According to r²SCAN, MnPtBe2 (space group Fm-3m) has an enthalpy of formation of -0.57 eV per atom.
At the PBEsol level, V4CoGe3 (space group P-31m) shows an enthalpy of formation of -0.30 eV per atom.
According to r²SCAN, triclinic PbHgF₈ (space group P1̄, No. 2) has an enthalpy of formation of -1.49 eV per atom.
According to r2SCAN+U, orthorhombic Na₅Fe₃O₈ (space group Cmm2, No. 35) has an enthalpy of formation of -1.63 eV per atom.
At the r2SCAN+U level, Fe2O(PO4) (space group P4122) shows an enthalpy of formation of -2.08 eV per atom.
At the r2SCAN+U level, monoclinic Cu₃MnO₄ (space group C2/m, No. 12) shows an enthalpy of formation of -1.14 eV per atom.
At the HSE06+D3 level, Ta2CS2 (space group R-3m) shows an enthalpy of formation of -1.08 eV per atom.
According to PBE, cubic Laves phase PrPt₂ has an enthalpy of formation of -1.01 eV per atom.